compound	symmetry	case	functional	remark	result
wurtzite AlN	P63mc, hexagonal	Au_Al defect, most favourable atomic arrangement for each defect charge	HSE	not checked against measurements	formation energy change ΔE_form of the defect in charge state 0 for a -1.5% hydrostatic change in cell volume 182 meV; formation energy change ΔE_form of the defect in charge state 0 for a +1.5% hydrostatic change in cell volume -178 meV; strain-induced shift in formation energy under +2% in-plane biaxial strain on (001), charge state q = 0 -386 meV; strain-induced shift in formation energy for the lowest-energy defect orientation, uniaxial stress along [100], -1% strain, q = 0 32 meV; strain-induced shift in formation energy for the lowest-energy defect orientation, uniaxial stress along [100], +1% strain, q = 0 -118 meV
3C-SiC	-	B_C defect, most favourable atomic arrangement for each defect charge	HSE	not checked against measurements	formation energy change ΔE_form of the defect in charge state 0 for a -1.5% hydrostatic change in cell volume 106 meV; formation energy change ΔE_form of the defect in charge state 0 for a +1.5% hydrostatic change in cell volume -105 meV; change in defect formation energy at -2% biaxial strain in the (001) plane, most favorable orientation, charge state 0 77 meV; change in defect formation energy at +2% biaxial strain in the (001) plane, most favorable orientation, charge state 0 -292 meV; strain-induced shift in formation energy for the lowest-energy defect orientation, uniaxial stress along [110], +1% strain, q = 0 -74 meV
cubic BAs	-	H_i defect, most favourable atomic arrangement for each defect charge	HSE	not checked against measurements	change in defect formation energy at -1.5% volumetric strain under hydrostatic deformation, charge state +1, Fermi level at the VBM 103 meV; change in defect formation energy at +1.5% volumetric strain under hydrostatic deformation, charge state +1, Fermi level at the VBM -104 meV; E_f(ε) − E_f(0) for charge state q = +1 with EF at the VBM, biaxial strain ε = -2% in the (001) plane, most favorable orientation 303 meV; E_f(ε) − E_f(0) for charge state q = +1 with EF at the VBM, biaxial strain ε = +2% in the (001) plane, most favorable orientation -28 meV; change in defect formation energy at -1% strain under uniaxial stress along [110] for charge state +1, most favorable orientation, Fermi level at the VBM 95 meV; change in defect formation energy at +1% strain under uniaxial stress along [110] for charge state +1, most favorable orientation, Fermi level at the VBM -36 meV
tetragonal rutile SnO2	-	Mn_Sn defect, most favourable atomic arrangement for each defect charge	HSE	the supercell may bias an open shell's anisotropy; a doubtful electronic state; not checked against measurements	change in defect formation energy at -1.5% volumetric strain under hydrostatic deformation, charge state -1, Fermi level at the VBM -56 meV; change in defect formation energy at +1.5% volumetric strain under hydrostatic deformation, charge state -1, Fermi level at the VBM 14 meV; change in defect formation energy at -2% biaxial strain in the (001) plane for charge state -1, with the Fermi level at the VBM -147 meV; change in defect formation energy at +2% biaxial strain in the (001) plane for charge state -1, with the Fermi level at the VBM -123 meV; ΔEf (q = -1, EF = E_VBM) at -1% strain under uniaxial stress along [100] -4 meV; ΔEf (q = -1, EF = E_VBM) at +1% strain under uniaxial stress along [100] -11 meV
diamond (C)	-	N_C defect, most favourable atomic arrangement for each defect charge	HSE	-	change in defect formation energy at -1.5% volumetric strain under hydrostatic deformation, charge state -1, Fermi level at the VBM 104 meV; change in defect formation energy at +1.5% volumetric strain under hydrostatic deformation, charge state -1, Fermi level at the VBM -103 meV; E_f(ε) − E_f(0) for charge state q = -1 with EF at the VBM, biaxial strain ε = -2% in the (001) plane, most favorable orientation 65 meV; E_f(ε) − E_f(0) for charge state q = -1 with EF at the VBM, biaxial strain ε = +2% in the (001) plane, most favorable orientation -530 meV; change in defect formation energy at -1% strain under uniaxial stress along [110] for charge state -1, most favorable orientation, Fermi level at the VBM -109 meV; change in defect formation energy at +1% strain under uniaxial stress along [110] for charge state -1, most favorable orientation, Fermi level at the VBM -247 meV
NiSi2	Fm-3m	Mn on Ni's site	GGA-PBEsol	not checked against measurements	ΔE^f (hydrostatic, ΔV/V0 = -1.5%) -73 meV; ΔE^f (hydrostatic, ΔV/V0 = +1.5%) 71 meV; formation energy shift under -2% in-plane biaxial strain on (001) -13 meV; formation energy shift under +2% in-plane biaxial strain on (001) 90 meV; change in defect formation energy at -1% strain under uniaxial stress along [100] -3 meV; change in defect formation energy at +1% strain under uniaxial stress along [100] 13 meV
zinc-blende ZnS	F-43m	P on S's site, in its lowest form at each charge	HSE	not checked against measurements	change in defect formation energy at -1.5% volumetric strain under hydrostatic deformation, charge state -1, Fermi level at the VBM 16 meV; change in defect formation energy at +1.5% volumetric strain under hydrostatic deformation, charge state -1, Fermi level at the VBM -17 meV; E_f(ε) − E_f(0) for charge state q = -1 with EF at the VBM, biaxial strain ε = -2% in the (001) plane, most favorable orientation -40 meV; E_f(ε) − E_f(0) for charge state q = -1 with EF at the VBM, biaxial strain ε = +2% in the (001) plane, most favorable orientation -112 meV; change in defect formation energy at -1% strain under uniaxial stress along [110] for charge state -1, most favorable orientation, Fermi level at the VBM -37 meV; change in defect formation energy at +1% strain under uniaxial stress along [110] for charge state -1, most favorable orientation, Fermi level at the VBM -29 meV
face-centered cubic Ir	-	In_Ir defect	GGA-PBEsol	this method missed its lab check	ΔE^f (hydrostatic, ΔV/V0 = -1.5%) 163 meV; ΔE^f (hydrostatic, ΔV/V0 = +1.5%) -163 meV; formation energy shift under -2% in-plane biaxial strain on (111) 302 meV; formation energy shift under +2% in-plane biaxial strain on (111) -345 meV; change in defect formation energy at -1% strain under uniaxial stress along [100] 44 meV; change in defect formation energy at +1% strain under uniaxial stress along [100] -50 meV
Ga1 In1 O4 Zn1	P2/m, monoclinic	Se_O defect, no cation disorder, lowest-energy defect geometry at each charge	HSE	not checked against measurements	formation energy change ΔE_form of the defect in charge state 0 for a -1.5% hydrostatic change in cell volume 309 meV; formation energy change ΔE_form of the defect in charge state 0 for a +1.5% hydrostatic change in cell volume -298 meV; strain-induced shift in formation energy under -2% in-plane biaxial strain on (001), charge state q = 0 16 meV; strain-induced shift in formation energy under +2% in-plane biaxial strain on (001), charge state q = 0 -22 meV; ΔE^f (q = 0, σ ∥ [100], ε = -1%) 6 meV; ΔE^f (q = 0, σ ∥ [100], ε = +1%) -8 meV
zinc blende GaAs	F-43m, cubic	Li_Ga defect, most favourable atomic arrangement for each defect charge	HSE	-	change in defect formation energy at -1.5% volumetric strain under hydrostatic deformation, charge state -2, Fermi level at the VBM -4 meV; change in defect formation energy at +1.5% volumetric strain under hydrostatic deformation, charge state -2, Fermi level at the VBM -3 meV; change in defect formation energy at -2% biaxial strain in the (001) plane for charge state -2, with the Fermi level at the VBM -187 meV; change in defect formation energy at +2% biaxial strain in the (001) plane for charge state -2, with the Fermi level at the VBM -297 meV; ΔEf (q = -2, EF = E_VBM) at -1% strain under uniaxial stress along [110] -122 meV; ΔEf (q = -2, EF = E_VBM) at +1% strain under uniaxial stress along [110] -71 meV
face-centered cubic Rh	-	V_Rh defect	GGA-PBEsol	this method missed its lab check	ΔE^f (hydrostatic, ΔV/V0 = -1.5%) -141 meV; ΔE^f (hydrostatic, ΔV/V0 = +1.5%) 125 meV; formation energy shift under -2% in-plane biaxial strain on (111) -337 meV; formation energy shift under +2% in-plane biaxial strain on (111) 193 meV; change in defect formation energy at -1% strain under uniaxial stress along [100] -42 meV; change in defect formation energy at +1% strain under uniaxial stress along [100] 28 meV
Hf1 O4 Zr1	Pc, monoclinic	Al_Zr–V_O, ordered alloy, lowest-energy configuration for each charge state	HSE	not checked against measurements	change in defect formation energy at -1.5% volumetric strain under hydrostatic deformation, charge state -1, Fermi level at the VBM -136 meV; change in defect formation energy at +1.5% volumetric strain under hydrostatic deformation, charge state -1, Fermi level at the VBM 116 meV; change in defect formation energy at -2% biaxial strain in the (001) plane for charge state -1, with the Fermi level at the VBM -270 meV; change in defect formation energy at +2% biaxial strain in the (001) plane for charge state -1, with the Fermi level at the VBM 69 meV; ΔEf (q = -1, EF = E_VBM) at -1% strain under uniaxial stress along [100] -38 meV; ΔEf (q = -1, EF = E_VBM) at +1% strain under uniaxial stress along [100] 18 meV
β-Si3N4	-	P_N defect, most favourable atomic arrangement for each defect charge	HSE	not checked against measurements	change in defect formation energy at -1.5% volumetric strain under hydrostatic deformation, charge state +2, Fermi level at the VBM 304 meV; change in defect formation energy at +1.5% volumetric strain under hydrostatic deformation, charge state +2, Fermi level at the VBM -302 meV; change in defect formation energy at -2% biaxial strain in the (001) plane for charge state +2, with the Fermi level at the VBM 1153 meV; change in defect formation energy at +2% biaxial strain in the (001) plane for charge state +2, with the Fermi level at the VBM -1220 meV; change in defect formation energy at -1% strain under uniaxial stress along [100] for charge state +2, most favorable orientation, Fermi level at the VBM 171 meV; change in defect formation energy at +1% strain under uniaxial stress along [100] for charge state +2, most favorable orientation, Fermi level at the VBM -173 meV
bixbyite In2O3	-	S_O defect, most favourable atomic arrangement for each defect charge	HSE	not checked against measurements	change in defect formation energy at -1.5% volumetric strain under hydrostatic deformation, charge state +2, Fermi level at the VBM 247 meV; change in defect formation energy at +1.5% volumetric strain under hydrostatic deformation, charge state +2, Fermi level at the VBM -244 meV; E_f(ε) − E_f(0) for charge state q = +2 with EF at the VBM, biaxial strain ε = -2% in the (001) plane, most favorable orientation 110 meV; E_f(ε) − E_f(0) for charge state q = +2 with EF at the VBM, biaxial strain ε = +2% in the (001) plane, most favorable orientation -442 meV; change in defect formation energy at -1% strain under uniaxial stress along [110] for charge state +2, most favorable orientation, Fermi level at the VBM -12 meV; change in defect formation energy at +1% strain under uniaxial stress along [110] for charge state +2, most favorable orientation, Fermi level at the VBM -105 meV
α-quartz SiO2	P3221, trigonal	Sb_Si defect, most favourable atomic arrangement for each defect charge	HSE	not checked against measurements	change in defect formation energy at -1.5% volumetric strain under hydrostatic deformation, charge state +1, Fermi level at the VBM 6 meV; change in defect formation energy at +1.5% volumetric strain under hydrostatic deformation, charge state +1, Fermi level at the VBM 0 meV; change in defect formation energy at -2% biaxial strain in the (001) plane for charge state +1, with the Fermi level at the VBM -2 meV; change in defect formation energy at +2% biaxial strain in the (001) plane for charge state +1, with the Fermi level at the VBM 29 meV; change in defect formation energy at -1% strain under uniaxial stress along [100] for charge state +1, most favorable orientation, Fermi level at the VBM -20 meV; change in defect formation energy at +1% strain under uniaxial stress along [100] for charge state +1, most favorable orientation, Fermi level at the VBM 4 meV
C-type Y2O3	-	H_i–H_i, most favourable atomic arrangement for each defect charge	HSE	the pair may not be bound; not checked against measurements	change in defect formation energy at -1.5% volumetric strain under hydrostatic deformation, charge state +2, Fermi level at the VBM 82 meV; change in defect formation energy at +1.5% volumetric strain under hydrostatic deformation, charge state +2, Fermi level at the VBM -85 meV; E_f(ε) − E_f(0) for charge state q = +2 with EF at the VBM, biaxial strain ε = -2% in the (001) plane, most favorable orientation 122 meV; E_f(ε) − E_f(0) for charge state q = +2 with EF at the VBM, biaxial strain ε = +2% in the (001) plane, most favorable orientation -92 meV; change in defect formation energy at -1% strain under uniaxial stress along [110] for charge state +2, most favorable orientation, Fermi level at the VBM 20 meV; change in defect formation energy at +1% strain under uniaxial stress along [110] for charge state +2, most favorable orientation, Fermi level at the VBM -44 meV